At the r2SCAN meta-GGA level, Zr3Ge2C2 (P-3m1) shows a formation energy from the elements of -0.75 eV atom⁻¹.

At the r2SCAN meta-GGA level, the (10-11) surface of Hf2W3Re (R-3m) shows a γ<sub>surf</sub> of 3.41 J/m2.

According to r²SCAN+rVV10, orthorhombic beryllium silicon nitride (Pna2<sub>1</sub>) has an elastic shear modulus of 188 GPa and an elastic modulus (E) of 447 GPa.

At the r2SCAN meta-GGA level, a neutral S monovacancy (VS) in Sc<sub>4</sub>GaS<sub>2</sub> (Cmcm) shows a change in net spin moment caused by a single vacancy of 0.00 μB.

According to r²SCAN+rVV10, Hg<sub>2</sub>Mo<sub>3</sub>I<sub>8</sub> (P-1) has a Wulff-averaged surface energy of 0.16 J/m2, a proportion of the equilibrium particle surface occupied by the dominant facet type of 31 %, a flatness of the Wulff polyhedron of 1.35, an elongation of the Wulff shape of 1.17, a Wadell sphericity of the Wulff polyhedron of 0.89 and a formation energy of a 5-nanometer particle of -0.339 eV atom⁻¹.

According to HSE06 hybrid DFT, CdIn3GeN5 (P2221) has a calculated VBM–CBM gap of 0.87 eV.

According to a learned potential, on a structure that the potential relaxed and DFT didn't, BaSi<sub>4</sub>O<sub>9</sub> (Ama2) has a mean atomic volume of the structure optimised with a machine-learned potential and not with DFT of 14.83 A^3/atom, a formation energy from a machine-learning potential on its own relaxed structure without DFT relaxation of -3.233 eV atom⁻¹ and a MLIP energy above competing phases (MLIP-relaxed structure, no DFT relaxation) of 36 meV/atom.

At the r2SCAN meta-GGA level, Li<sub>2</sub>BeO<sub>2</sub> (Ibam) shows a crystal density of 2.35 g/cm^3, a decomposition energy ΔE<sub>d</sub> (compound minus competing phases) of 16 meV/atom and an E<sub>coh</sub> of 4.90 eV atom⁻¹.

At the r2SCAN meta-GGA level, WRh<sub>3</sub> (P6<sub>3</sub>/mmc) shows a calculated VBM–CBM gap of 0.00 eV.

At the r²SCAN+rVV10 level, Ag<sub>6</sub>VCl<sub>8</sub> (Fm-3m) shows a mean atomic volume of 21.9 A^3/atom.

At the r²SCAN+D4 level, GaTiTeSe2Cl (P-3m1) shows a mean atomic volume of 26.0 A^3/atom.

At the r2SCAN meta-GGA level, Ru<sub>3</sub>OsGeSi<sub>3</sub> (P2<sub>1</sub>) shows a crystal density of 10.04 g/cm^3, a decomposition energy ΔE<sub>d</sub> (compound minus competing phases) of 44 meV/atom and an E<sub>coh</sub> of 6.08 eV atom⁻¹.